{"formula": "Ag6BiO8(CO3)", "sg": "Cc", "case": "neutral O vacancy", "xc": "r2SCAN+rVV10", "change of the net moment by a vacancy [μB]": -1.54}
{"formula": "SnV2O6", "sg": "P-31m", "case": "Va_O^{0} center", "xc": "r²SCAN", "change of the net moment by a vacancy [μB]": 0.00}
{"formula": "YScN2", "sg": "Fd-3m", "case": "Vac_N^{0} center", "xc": "r²SCAN", "change of the net moment by a vacancy [μB]": 0.00}
{"formula": "Ti2FeCo3Sn2", "sg": "Pn-3m", "case": "Vac_Fe^{0} center", "xc": "r²SCAN", "change of the net moment by a vacancy [μB]": -1.48}
{"formula": "Cd2Zn2Te3Se", "sg": "C2", "case": "Vac_Zn^{0} center", "xc": "r2SCAN+rVV10", "change of the net moment by a vacancy [μB]": 0.86}
{"formula": "Ag2BiCuAl4O12", "sg": "Immm", "case": "Vac_O^{0} center", "xc": "r²SCAN", "change of the net moment by a vacancy [μB]": 2}
{"formula": "K4AgAsSe", "sg": "R3m", "case": "neutral Ag vacancy", "xc": "r2SCAN+rVV10", "change of the net moment by a vacancy [μB]": 1}
{"formula": "α-quartz-type gallium arsenate", "case": "Vac_O^{0} center", "xc": "r²SCAN", "change of the net moment by a vacancy [μB]": 0.00}
{"formula": "La3SbTe3", "sg": "P213", "case": "neutral Te vacancy", "xc": "r2SCAN+rVV10", "change of the net moment by a vacancy [μB]": 0.31}
{"formula": "TlCu3Al4O12", "sg": "Im-3", "case": "Vac_O^{0} center", "xc": "r²SCAN", "change of the net moment by a vacancy [μB]": 0.00}
{"formula": "Ca2W3O8", "sg": "Cm", "case": "Vac_O^{0} center", "xc": "r2SCAN+U", "change of the net moment by a vacancy [μB]": 0.00}
{"formula": "calcium nitride", "sg": "Pbcn", "case": "Vac_N^{0} center", "xc": "r²SCAN", "remark": "unsure", "change of the net moment by a vacancy [μB]": 0.00}
{"formula": "Tc6CoIr3", "sg": "P21/m", "case": "neutral Co vacancy", "xc": "r²SCAN", "change of the net moment by a vacancy [μB]": 0.65}
{"formula": "ZrNb2C2", "sg": "Fddd", "case": "Vac_C^{0} center", "xc": "r²SCAN", "change of the net moment by a vacancy [μB]": 0.00}
{"formula": "LiCa3SiS3", "sg": "I-43m", "case": "Vac_S^{0} center", "xc": "r²SCAN", "change of the net moment by a vacancy [μB]": 0.00}
{"formula": "double perovskite lanthanum magnesium titanate", "case": "Vac_O^{0} center", "xc": "r2SCAN+U", "change of the net moment by a vacancy [μB]": 0.00}
{"formula": "CuCoS2", "sg": "I-42d", "case": "Vac_Cu^{0} center", "xc": "r²SCAN", "change of the net moment by a vacancy [μB]": 0.90}
{"formula": "Cs2Pd3Se4", "sg": "Fmmm", "case": "Vac_Se^{0} center", "xc": "r²SCAN", "change of the net moment by a vacancy [μB]": 0.00}
{"formula": "Ca6Sc15Th2HfO32", "sg": "Pm", "case": "Vac_O^{0} center", "xc": "r²SCAN", "change of the net moment by a vacancy [μB]": 0.00}
{"formula": "ThAgZn", "sg": "P63/mmc", "case": "neutral Zn vacancy", "xc": "r²SCAN", "change of the net moment by a vacancy [μB]": 0.00}
{"formula": "Ti5MoSn3", "sg": "P63/mcm", "case": "Vac_Mo^{0} center", "xc": "r²SCAN", "change of the net moment by a vacancy [μB]": 0.00}
{"formula": "Mg3Ni4ScTi8O24", "sg": "R-3", "case": "neutral O vacancy", "xc": "r²SCAN", "change of the net moment by a vacancy [μB]": -2}
{"formula": "Bi2NiO4", "sg": "P42/mbc", "case": "Vac_Bi^{0} center", "xc": "r²SCAN", "change of the net moment by a vacancy [μB]": 1}
{"formula": "Be3BN3", "sg": "P63/mmc", "case": "Vac_B^{0} center", "xc": "r²SCAN", "change of the net moment by a vacancy [μB]": 1}
{"formula": "β-lithium metatitanate", "sg": "C2/c", "case": "Vac_O^{0} center", "xc": "r²SCAN", "change of the net moment by a vacancy [μB]": 0.00}
{"formula": "fischesserite (Ag3AuSe2)", "case": "Vac_Ag^{0} center", "xc": "r2SCAN+rVV10", "change of the net moment by a vacancy [μB]": 0.00}
{"formula": "Zr5AgIn2", "sg": "I4/mcm", "case": "neutral In vacancy", "xc": "r²SCAN", "change of the net moment by a vacancy [μB]": -2.65}
{"formula": "GeSe", "sg": "R-3m", "case": "neutral Se vacancy", "xc": "r2SCAN+D4", "change of the net moment by a vacancy [μB]": 0.00}
{"formula": "half-Heusler ScPtSb", "sg": "F-43m", "case": "Vac_Sc^{0} center", "xc": "r²SCAN", "change of the net moment by a vacancy [μB]": 0.00}
{"formula": "In2(TeO3)3", "sg": "P63/m", "case": "Vac_O^{0} center", "xc": "HSE06", "change of the net moment by a vacancy [μB]": 0.00}
{"formula": "Sr4GeTe2", "sg": "Pbam", "case": "Vac_Te^{0} center", "xc": "r2SCAN+rVV10", "change of the net moment by a vacancy [μB]": 0.00}
{"formula": "CdSc4Hf(AsO4)6", "sg": "Imm2", "case": "Vac_O^{0} center", "xc": "r²SCAN", "change of the net moment by a vacancy [μB]": 0.00}